DFT results

Sn3Y4La2N2 (I-4m2, #119) by MS-B86bl (remark: doubtful: it includes the strain energy of another functional's geometry) → formation energy from the elements -1.02 eV atom⁻¹
Cr3Si-type PtMo3, tin at the platinum position (Sn_Pt), on 1 of 8 sublattice sites by GAM → ΔE_sub -0.14 eV
VTi2HfSe8 (P2/m, #10), 2D sheet, 2 ML by BEEF-vdW → density of states within about 0.2 eV of the Fermi energy 0.420 states/eV per atom, DOS spin polarization near E_F 76.62 %, largest local magnetic moment (spin contribution) 1.244 μ_B
AlGa2InSb4 (I-42m, #121), boron at the aluminum position (B_Al), on 1 of 5 sublattice sites by PET-MAD-S 1.6 (machine-learned potential) → ΔE_sub 1.76 eV
MnB4 (manganese tetraboride) (Pnnm, #58) by DFT-r2SCAN → formation energy from the elements -0.24 eV atom⁻¹
Ba5V5O14 (P-3m1), Bi substituting for V (site 2 of 3), 1 in 5 by PBEsol+U+SOC → density of states within about 0.4 eV of the Fermi energy 0.142 states/eV per atom, total magnetization of the cell 2.53 μ_B, largest local magnetic moment (spin contribution) 1.639 μ_B, maximum absolute local orbital moment 0.158 μ_B
BiZrHfSb (P-3m1, #164) by DFT-PBEsol → minimum optical phonon frequency ω_min at the Γ point (imaginary modes negative) 67.55 cm-1
Mo3WNb2 (010) (Cmmm, #65), 20.2 Å thick film by DFT-PBEsol → work function 4.59 eV
B4P3As (Amm2, #38), neutral boron vacancy (V_B) (next to 1 As and 3 P), 32-site supercell by DFT-r2SCAN (remark: doubtful: the moment doesn't fit the electron count, so bands are partly filled on this k-mesh) → total magnetization of the cell 1.227 μ_B, largest local magnetic moment (spin contribution) 0.191 μ_B
PdNiF6 (R-3), Cu substituting for Ni, 1 in 4 by SCAN+rVV10 → total magnetization of the cell 7 μ_B, largest local magnetic moment (spin contribution) 1.704 μ_B
Au6CaGe2 (P4/mmm, #123), neutral gold vacancy (V_Au) (14-fold site), 36-site supercell by DFT-HSE06 → density of states within about 0.4 eV of the Fermi energy 0.265 states/eV per atom
CaK3HP2O8 (C2/m, #12), neutral oxygen vacancy (V_O) (3-fold site), 30-site supercell by DFT-HSE06 → mean outward relaxation of the nearest neighbours around the defect 0.176 Å, maximum change in position of a host atom 0.213 Å
ZrHf2C2N (11-20) (P3m1, #156), 9.8 Å thick film by DFT-HSE06 → work function 3.14 eV
WV15 (Cmmm, #65), titanium at the vanadium position (Ti_V) (site 4 of 7), 6.67% Ti doping by DFT-r2SCAN → density of states within about 0.4 eV of the Fermi energy 1.561 states/eV per atom
Tl3Fr2I5 (010) (C2/m, #12), 7.6 Å thick film by r2SCAN+D3(BJ)-ATM → specific surface energy 0.19 J/m2
SnGe (0001) (P63/mmc, #194), 14.1 Å layer with hydrogen surface passivation by DFT-HSE06 → conduction band minimum below the vacuum level 4.28 eV
IrYAsO (P4/nmm, #129), neutral nitrogen interstitial defect (N_i), 32-atom supercell, referenced to the pure elements by vdW-DF3-opt1 (remark: doubtful: it includes the strain energy of another functional's geometry) → defect formation energy 1.13 eV
AgH3NBr (010) (P21/m, #11), 11.8 Å thick film by HISS → E_vac − E_VBM 6.40 eV
IrRhCuSi (F-43m), neutral Si vacancy, 32-atom cell, from the pure elements by DFT-HSE06 (remark: doubtful: it includes the strain energy of another functional's geometry) → defect formation energy 4.83 eV
Sc6YLa (P-6m2, #187) by DFT-r2SCAN → density of states within about 0.4 eV of the Fermi energy 1.610 states/eV per atom
Al3Ru6Nb2Ti (C2/m, #12), gallium at the aluminum position (Ga_Al) (site 2 of 2), on 1 of 6 sublattice sites by EV93 → density of states within about 0.4 eV of the Fermi energy 0.500 states/eV per atom
Cu4Ca2SiGe (10-10) (P-3m1, #164), 3.5 Å thick film by PET-OMAD-S (machine-learned potential) → specific surface energy 1.39 J/m2
W7MoN8 (Imm2, #44) by DFT-HSE06 (remark: doubtful: it includes the strain energy of another functional's geometry) → mixing energy relative to MoN and WN in the P63/mmc structure 8.398 meV atom⁻¹
alpha-ThSi2-type calcium disilicide by DFT-HSE06 → density of states within about 0.4 eV of the Fermi energy 0.235 states/eV per atom